First-principles data

With DFT (r2SCAN), we obtain for the point defect N_{i} in monoclinic HfO2 (net spin 0 μB at charge -1 and 1 μB at charge -2) (remark: one charge is never the lowest (negative U); such values missed their lab check) a relaxation energy in charge state -1, from the equilibrium geometry of charge state -2 of 2.64 eV.
Calculations on the (V_{Ga} + As_{N}) complex in GaN (net spin 1 μB at charge 0 and 0 μB at charge -1) with HISS (remark: the same atoms are lower as another defect; it has rearranged away from the named sites; one charge is never the lowest (negative U); such values missed their lab check) yield a relaxation energy in charge state 0, from the equilibrium geometry of charge state -1 of 1.61 eV and a relaxation energy in charge state -1, from the equilibrium geometry of charge state 0 of 1.38 eV.
Calculations on S on O's site in InGaZnO4 (space group P2/m) (with its cations ordered, on the O site with 2 Ga + 2 Zn neighbours at a mean 2.03 Å, net spin 0 μB at charge +2 and 1 μB at charge +1, in a metastable form at charge +2) with hybrid DFT (HSE06) (remark: one charge is never the lowest (negative U); a lower electronic state was found; from an extrapolated curve; such values missed their lab check) yield a relaxation energy in charge state +1, from the equilibrium geometry of charge state +2 of 3.13 eV.
With hybrid DFT (HSE06), we obtain for the point defect V_{O} in sapphire (Al2O3) (net spin 0 μB at charge +2 and 1 μB at charge +1) (remark: such values missed their lab check) a relaxation energy in charge state +2, from the equilibrium geometry of charge state +1 of 1.56 eV, a Huang-Rhys parameter for charge state +2, from the relaxed geometry of charge state +1 of 25, an effective phonon energy at charge +2, +2/+1 configuration coordinate of 55 meV, a relaxation energy in charge state +1, from the equilibrium geometry of charge state +2 of 1.56 eV, a Huang-Rhys parameter for charge state +1, from the relaxed geometry of charge state +2 of 25 and an effective phonon energy at charge +1, +2/+1 configuration coordinate of 55 meV.
With hybrid DFT (HSE06), we obtain for the (H_{i} + Zn_{Si}) complex in Si (net spin 1 μB at charge 0 and 0 μB at charge -1) (remark: from an extrapolated curve; such values missed their lab check) a relaxation energy in charge state 0, from the equilibrium geometry of charge state -1 of 0.12 eV and a Huang-Rhys parameter for charge state 0, from the relaxed geometry of charge state -1 of 5.0.
Calculations on the point defect Cl_{C} in 4H-SiC (space group P6_3mc) (on the hexagonal site of C, net spin 0 μB at charge +1 and 1 μB at charge 0) with DD-r²SCAN (remark: the spin is unsure; a lower electronic state was found; such values missed their lab check) yield a relaxation energy in charge state +1, from the equilibrium geometry of charge state 0 of 0.78 eV, a Huang-Rhys parameter for charge state +1, from the relaxed geometry of charge state 0 of 14, an effective phonon energy at charge +1, +1/0 configuration coordinate of 53 meV, a relaxation energy in charge state 0, from the equilibrium geometry of charge state +1 of 0.66 eV, a Huang-Rhys parameter for charge state 0, from the relaxed geometry of charge state +1 of 12 and an effective phonon energy at charge 0, +1/0 configuration coordinate of 50 meV.
With hybrid DFT (HSE06), we obtain for the point defect Ag_{Si} in β-Si3N4 (net spin 2 μB at charge -1 and 1 μB at charge -2) (remark: such values missed their lab check) a relaxation energy in charge state -1, from the equilibrium geometry of charge state -2 of 0.56 eV, a Huang-Rhys parameter for charge state -1, from the relaxed geometry of charge state -2 of 11, an effective phonon energy at charge -1, -1/-2 configuration coordinate of 38 meV, a relaxation energy in charge state -2, from the equilibrium geometry of charge state -1 of 0.60 eV, a Huang-Rhys parameter for charge state -2, from the relaxed geometry of charge state -1 of 11 and an effective phonon energy at charge -2, -1/-2 configuration coordinate of 40 meV.
Calculations on the (V_{O} + P_{Si}) complex in α-quartz SiO2 (space group P3_221) (net spin 1 μB at charge +2 and 0 μB at charge +1, in a metastable form at charge +1) with DD-r²SCAN (remark: such values missed their lab check) yield a relaxation energy in charge state +2, from the equilibrium geometry of charge state +1 of 1.88 eV, a Huang-Rhys parameter for charge state +2, from the relaxed geometry of charge state +1 of 35, an effective phonon energy at charge +2, +2/+1 configuration coordinate of 47 meV, a relaxation energy in charge state +1, from the equilibrium geometry of charge state +2 of 2.10 eV, a Huang-Rhys parameter for charge state +1, from the relaxed geometry of charge state +2 of 36 and an effective phonon energy at charge +1, +2/+1 configuration coordinate of 53 meV.
Calculations on N on Si's site in zinc-blende SiGe (space group F-43m) (an ordered alloy, net spin 1 μB at charge 0 and 0 μB at charge -1, in a metastable form at charge -1) with DFT (r2SCAN) (remark: the same atoms are lower as another defect; such values missed their lab check) yield a relaxation energy in charge state 0, from the equilibrium geometry of charge state -1 of 0.03 eV, a Huang-Rhys parameter for charge state 0, from the relaxed geometry of charge state -1 of 1.2, an effective phonon energy at charge 0, 0/-1 configuration coordinate of 27 meV, a relaxation energy in charge state -1, from the equilibrium geometry of charge state 0 of 0.03 eV, a Huang-Rhys parameter for charge state -1, from the relaxed geometry of charge state 0 of 1.2 and an effective phonon energy at charge -1, 0/-1 configuration coordinate of 27 meV.
With DD-r²SCAN, we obtain for the point defect N_{O} in beta-Ga2O3 (on the O site with 3 Ga neighbours at a mean 1.87 Å, net spin 1 μB at charge 0 and 0 μB at charge -1, in a metastable form at charge -1) (remark: such values missed their lab check) a relaxation energy in charge state 0, from the equilibrium geometry of charge state -1 of 1.14 eV, a Huang-Rhys parameter for charge state 0, from the relaxed geometry of charge state -1 of 24, an effective phonon energy at charge 0, 0/-1 configuration coordinate of 42 meV, a relaxation energy in charge state -1, from the equilibrium geometry of charge state 0 of 1.17 eV, a Huang-Rhys parameter for charge state -1, from the relaxed geometry of charge state 0 of 24 and an effective phonon energy at charge -1, 0/-1 configuration coordinate of 44 meV.
Calculations on the point defect P_{Si} in zircon-type HfSiO4 (net spin 1 μB at charge -2 and 0 μB at charge -3) with DFT (r2SCAN) (remark: one charge is never the lowest (negative U); it has rearranged away from the named sites; such values missed their lab check) yield a relaxation energy in charge state -2, from the equilibrium geometry of charge state -3 of 2.07 eV and a relaxation energy in charge state -3, from the equilibrium geometry of charge state -2 of 1.77 eV.